Simulation summary

Q: What does LDA give for WCoB (tungsten cobalt boride) (Pnma) (compare: mixture)?
A: The calculated LDA band gap is 0.00 eV.

Task: estimate the LDA result for CsCl-type CaPd (compare: elements).
Answer: calculated LDA band gap 0.00 eV

Q: What does LDA give for the Sr-Cu compound SrCu (P63/mmc) (compare: elements)?
A: The calculated LDA band gap is 0.00 eV.

Task: estimate the LDA result for BaMo3Te3 (barium molybdenum telluride) (P63/m) (compare: mixture).
Answer: calculated LDA band gap 0.00 eV

Q: What does LDA give for CuBe2BS4 (I-4) (compare: mixture)?
A: The calculated LDA band gap is 1.90 eV.

Task: estimate the LDA result for ScIr3B (Pm-3m) (compare: mixture).
Answer: calculated LDA band gap 0.00 eV

Q: What does LDA give for NaCo(CO3)2 (R-3) (compare: mixture)?
A: The calculated LDA band gap is 1.31 eV.

Q: What does LDA give for CuBe2 (Fd-3m) (compare: mixture)?
A: The calculated LDA band gap is 0.00 eV.

When PtGa (P213) is measured, the band gap is 0 eV (B20, a metal, no gap).
Q: What does LDA give for PtGa (P213) (compare: structure)?
A: The calculated LDA band gap is 0.00 eV.

Q: What does LDA give for Ti3B2C2 (R-3m) (compare: mixture)?
A: The calculated LDA band gap is 0.00 eV.